Calculated properties

1. hydroxylated α-cristobalite SiO$_2$(101) (single silanols, 4.9 OH/nm²), gain peak (mostly the O-H stretch of OH bonded to Si) in the infrared difference spectrum (after less before, reacting groups only, field normal to the surface, 20 cm-1 line width) of the step Hf-O-H* + TiCl4 → Hf-O-TiCl3* + HCl (earlier: HfCl4 binds at O-H and loses Cl as HCl, then H2O replaces the grafted group's Cl with OH, releasing HCl (three times)), 1.6 nm² per periodic cell: r2SCAN+rVV10 (remark: not checked against measurements; the product may have lower forms) per-cell gain in infrared absorption intensity, given as that of one equally tall line 1.4 km/mol